Simulation summary

compound; case; method; remark; bottom of the ALD process temperature window, scan of 50–400 °C [°C]
thermal ALD of Ir on Ir(100) using Ir(EtCp)(COD) and H2; doses: 10 Pa for 2 s then 100 Pa for 10 s, with 5 s purges, cod: 1,5-cyclooctadiene; a mean-field microkinetic model on r2SCAN+rVV10//rev-vdW-DF2 (worse than guessing on published processes); "this model missed its lab check; the model has no sink for the precursor's carbon, so any that stays limits growth"; 300
atomic layer deposition (thermal) of cobalt on Co(0001) from the amidinate Co(iPr-amd)2 and then NH3; doses: 10 Pa for 2 s then 100 Pa for 10 s, with 5 s purges, iPr-amd: N,N'-diisopropylacetamidinate; a mean-field microkinetic model on r2SCAN+rVV10//rev-vdW-DF2 (worse than guessing on published processes); "this model missed its lab check; the precursor already loosens a ligand as it lands; the model has no sink for the precursor's carbon, so any that stays limits growth; the precursor may be bound too weakly, as this method favours another spin; saturation is unsure, as dense layers rebuild the surface"; 375